First-principles data

[HISS] interstitial H near the interface of SiO2 on Si0.5Ge0.5(001) strained to Si, 0.9 Å into the amorphous SiO2 from interface 2, bonded to 1 O at charge +1, bonded to 1 Si at charge -1 (remark: one site in one model; its rebonding leaves an atom further out short of a bond; the same calculation in HSE06 missed its lab check): E(+1/0) − E_V, with E_V of Si₀.₅Ge₀.₅ = 0.44 eV, E(0/-1) − E_V, with E_V of Si₀.₅Ge₀.₅ = 0.65 eV